{"formula": "scheelite-type BaWO₄", "case": "electrons", "xc": "r2SCAN + spin-orbit coupling", "thermopower at 600 K for a doping level of 1e+18 cm⁻³ [μV/K]": -797, "thermopower at 600 K for a doping level of 1e+19 cm⁻³ [μV/K]": -599, "thermopower at 600 K for a doping level of 1e+20 cm⁻³ [μV/K]": -401, "thermopower at 600 K for a doping level of 1e+21 cm⁻³ [μV/K]": -207}